Computed values

Calculations on the TiN(100)/RbTmO$_{2}$(10-14) interface, coincidence cell 2 with r2SCAN+rVV10 with HSE06 band edges (remark: this method failed a lab check: a barrier's change between two metals on one substrate; 4f levels left out) yield an n-SBH of 1.23 eV and a p-SBH of 3.89 eV.

With r2SCAN+rVV10 with HSE06 band edges, we obtain for the ZrRh$_{3}$(110)/CuAlS$_{2}$(101) interface (remark: this method failed a lab check: a barrier's change between two metals on one substrate) an n-SBH of 1.84 eV and a p-SBH of 1.30 eV.

With r2SCAN+rVV10 with HSE06 band edges, we obtain for the β-MoTe$_{2}$(001)/PtS$_{2}$(0001) interface (remark: this method failed a lab check: a barrier's change between two metals on one substrate) an n-SBH of 0.418 eV and a p-SBH of 0.781 eV.

With r2SCAN with HSE06 band edges, we obtain for Co$_{2}$Si/Ge(001) an n-SBH of 0.634 eV and a p-SBH of 0.0187 eV.

With r2SCAN+rVV10 with HSE06 band edges, we obtain for P63/mcm Zr5Al3C(10-10) on F-43m InP(110) (remark: this method failed a lab check: a barrier's change between two metals on one substrate) an n-SBH of 0.0817 eV and a p-SBH of 1.30 eV.

With r2SCAN+rVV10 with HSE06 band edges, we obtain for the Ir$_{4}$Si$_{5}$(001)/Cu$_{2}$CdSiTe$_{4}$(103) interface, coincidence cell 2 (remark: this method failed a lab check: a barrier's change between two metals on one substrate) an n-SBH of 0.621 eV and a p-SBH of 0.519 eV.

Calculations on the NbP(001)/Ag$_{2}$O$_{3}$(010) interface with r2SCAN+rVV10 with HSE06 band edges (remark: this method failed a lab check: a barrier's change between two metals on one substrate) yield an n-SBH of 0.347 eV and a p-SBH of 1.35 eV.

Calculations on the ScAl$_{3}$(100)/Mg$_{2}$SiO$_{4}$(101) interface with r2SCAN+rVV10 with HSE06 band edges (remark: this method failed a lab check: a barrier's change between two metals on one substrate) yield an n-SBH of 2.17 eV and a p-SBH of 4.61 eV.

With r2SCAN+rVV10 with HSE06 band edges, we obtain for the LaZn(100)/NaH(100) interface (remark: this method failed a lab check: a barrier's change between two metals on one substrate) an n-SBH of 1.52 eV and a p-SBH of 3.38 eV.

Calculations on the Au(111)/AlP(110) interface, coincidence cell 3 with r2SCAN+rVV10 with HSE06 band edges (remark: this method failed a lab check: a barrier's change between two metals on one substrate) yield an n-SBH of 0.953 eV and a p-SBH of 1.31 eV.

With r2SCAN+rVV10 with HSE06 band edges, we obtain for Im-3m Nb(110) on Cmc21 Cs2S3(110) (remark: this method failed a lab check: a barrier's change between two metals on one substrate) an n-SBH of 1.91 eV and a p-SBH of 0.506 eV.

With r2SCAN+rVV10 with HSE06 band edges, we obtain for the TiAl(001)/Y$_{2}$O$_{3}$(110) interface (remark: this method failed a lab check: a barrier's change between two metals on one substrate) an n-SBH of 0.940 eV and a p-SBH of 4.74 eV.

Calculations on Nb(110)/CaTiO$_{3}$(001) with r2SCAN+rVV10 with HSE06 band edges yield an n-SBH of 0.0105 eV.

With r2SCAN+rVV10 with HSE06 band edges, we obtain for the FeRh(111)/GaGeTe(0001) interface (remark: this method failed a lab check: a barrier's change between two metals on one substrate) an n-SBH of 0.363 eV and a p-SBH of 0.441 eV.

Calculations on Pd(001)/WO$_{3}$(−101) with r2SCAN+rVV10 with HSE06 band edges yield an n-SBH of 0.114 eV.

Calculations on Cd(0001) on HfO2(111) (baddeleyite structure) with r2SCAN+rVV10 with HSE06 band edges yield an n-SBH of 1.55 eV.